First-principles data

rhombohedral ordered AlTe0.5Se0.5 (space group R3m) by HSE06 -> calculated band gap 1.56 eV